Calculated properties

[r²SCAN+rVV10] La3Pd2Sb4 (C2/m): spectral reflectance R(λ) at 450 nm = 44 %, spectral reflectance R(λ) at 550 nm = 47 %, spectral reflectance R(λ) at 633 nm = 47 %, spectral reflectance R(λ) at 650 nm = 46 %
[r²SCAN+rVV10] LiBaCeS3 (Cmcm): mean atomic volume = 25 Å³ per atom
[r2SCAN meta-GGA] CaH4C4O6 (C2221): B/G ratio = 2.32, longitudinal sound velocity v_L = 6.12 km s⁻¹, transverse sound velocity = 3.20 km s⁻¹, Debye velocity = 3.58 km s⁻¹, Debye temperature θ_D = 511 K, theoretical minimum κ_L = 1.6 W/mK
[r²SCAN+rVV10 shifted to the HSE06 gap] Ba3TeS2 (Immm): index of refraction for a-polarized light (589 nm) = 2.35, index of refraction for b-polarized light (589 nm) = 2.33, n_c(589 nm) = 2.35